1. NbV2Ir3 (P4/mmm): r2SCAN meta-GGA magnetization 0.23 T, DOS spin polarization at E_F 9 %
2. half-Heusler NiSbSc: r2SCAN meta-GGA ΔH_f -1.0 eV/atom
3. Pd7AlGe2 (I4/mmm): r2SCAN meta-GGA Drude plasma frequency 4.57 eV, rms band velocity at the Fermi level 6.39 ×10⁵ m/s, product of resistivity and mean free path 16.1 ×10⁻¹⁶ Ω m², minimum unscreened plasma frequency 4.22 eV, maximum plasma energy ħω_p 5.20 eV, resistivity–mean free path product along the best axis 12.1 ×10⁻¹⁶ Ω m²
4. NbOsTe4 (Pmn21, no. 31), 189Os Mössbauer resonance: r2SCAN+rVV10 site-averaged isomer shift δ_IS referenced to a ¹⁸⁹Ir source 0.62 mm/s
5. La2Cu3Ag (Fmmm): r2SCAN meta-GGA unscreened plasma energy of the conduction electrons 4.67 eV, lowest bare plasma energy over all polarisations 3.94 eV, position of the lowest plasmon resonance 11.37 eV, quasi-static Q_LSPR (−ε_1/ε_2) at 633 nm 1.6, absorptance averaged over the solar spectrum in the opaque limit 32 %, T_lum (film thickness 10 nm) 50 %
6. GeLa2Pd3Sn4 (P-4m2, no. 115): r2SCAN meta-GGA DOS at E_F with SOC 0.46 per eV per atom
7. ErGe2Rh2 (I4/mmm, no. 139): r2SCAN meta-GGA unscreened plasma energy of the conduction electrons 4.19 eV, lowest bare plasma energy over all polarisations 3.51 eV, position of the lowest plasmon resonance 15.43 eV, quasi-static Q_LSPR (−ε_1/ε_2) at 633 nm 0.04, absorptance averaged over the solar spectrum in the opaque limit 44 %, T_lum (film thickness 10 nm) 30 %
8. YNi2Cu3 (P6/mmm): r2SCAN meta-GGA (remark: metallic, and in good metals electrons carry most of the heat) electronic part of the thermal conductivity at 300 K derived from the electrical resistivity via the W–F law 77 W/m·K, B/G 2.23, v_l 5.34 km/s, transverse sound velocity 2.83 km/s, average sound velocity 3.16 km/s, Debye temperature 392 K, minimum lattice thermal conductivity κ_min 1.1 W/m·K
9. Li3O4Os (P2/c, no. 13), 189Os Mössbauer resonance: r2SCAN meta-GGA δ(Os) relative to the ¹⁸⁹Ir source -0.13 mm/s
10. Al6La5Y (Immm, no. 71): r2SCAN meta-GGA width of the energy range where the principal components of Re ε differ in sign 0.00 eV, mean interband ε″ (800–2500 nm) 36
11. ScZn3 (Cmcm, no. 63): r2SCAN meta-GGA scandium electric field gradient (V_zz) 0.98 ×10²¹ V/m², asymmetry parameter of the electric field gradient at Sc 0.19, magnitude of e²qQ/h at the Sc site 5.20 MHz, highest-frequency Sc NQR line 1.11 MHz
12. Sc5Ir4Zn (P4/mmm): r2SCAN meta-GGA calculated band gap including spin-orbit coupling 0.00 eV
13. BiInS5Sr2 (Cmc21, no. 36): r2SCAN+rVV10 S 3p PDOS per atom integrated over occupied states 5.0, occupied S 3p band center relative to the valence band maximum -2.09 eV
14. Y2MgTiN (P4/mmm): r2SCAN meta-GGA absorption cross section per particle volume (C_abs/V) for a small sphere immersed in water, 400 to 700 nm 17 μm²/μm³, absorption cross section per particle volume (C_abs/V) for a small sphere immersed in water, 700 to 1350 nm 6.9 μm²/μm³
15. Ga2MgRh3 (P-3m1, no. 164): r2SCAN meta-GGA magnesium electric field gradient (V_zz) -0.12 ×10²¹ V/m², asymmetry parameter of the electric field gradient at Mg 0.00, magnitude of e²qQ/h at the Mg site 0.580 MHz, highest-frequency Mg NQR line 0.174 MHz, gallium electric field gradient (V_zz) 0.40 ×10²¹ V/m², asymmetry parameter of the electric field gradient at Ga 0.00
16. Al5NiTi (P4/mmm, no. 123): r2SCAN meta-GGA average net Bader charge per Ti atom 0.96 e, average net Bader charge per Ni atom -3.70 e, average net Bader charge per Al atom 0.55 e
17. PdPt6Zn5 (Immm, no. 71): r2SCAN meta-GGA N_4d(E_F) of Pd in states/(eV·Pd atom) 0.55, N_5d(E_F) of Pt in states/(eV·Pt atom) 0.30, N_3d(E_F) of Zn in states/(eV·Zn atom) 0.010
18. BrHoO4W (P-1, no. 2): r2SCAN meta-GGA ΔH_f -2.8 eV/atom
19. Ac3CeCs3Te8 (R-3m, no. 166): r2SCAN+rVV10 ΔH_f -1.7 eV/atom
20. Ca3LaPt8 (P3m1, no. 156): r2SCAN meta-GGA average net Bader charge per Ca atom 1.41 e, average net Bader charge per La atom 1.59 e, average net Bader charge per Pt atom -0.73 e
21. C13H21BrN2O (P-1, no. 2): r2SCAN+rVV10 electron effective mass for density of states calculations 6.7 m0, effective density of states in the conduction band at 300 K 4.3e+20 cm⁻³, energy separation to the next conduction band 0.07 eV, valence-band hole effective mass 25 m0, m_h* (DOS) 11 m0, valence-band effective DOS at 300 K 9.5e+20 cm⁻³
22. C13H19N3O5 (P21, no. 4): r2SCAN+rVV10 shifted to the HSE06 gap refractive index along the b axis at 589 nm 1.65, 589 nm refractive index along an indicatrix axis inclined at 34° to a 1.76, 589 nm refractive index for polarization 29° off the c-axis 1.90
23. NiScSi2Zr (C2/m, no. 12): r2SCAN meta-GGA mean atoms-in-molecules (AIM) basin volume for Sc 10.6 Å³, mean atoms-in-molecules (AIM) basin volume for Zr 15.6 Å³, mean atoms-in-molecules (AIM) basin volume for Ni 15.2 Å³, mean atoms-in-molecules (AIM) basin volume for Si 19.3 Å³
24. Ba2CdO6Ru (C2/m, no. 12): r2SCAN meta-GGA (ρλ)_max (worst transport axis) 41.4 ×10⁻¹⁶ Ω m², transport spin polarisation 100 %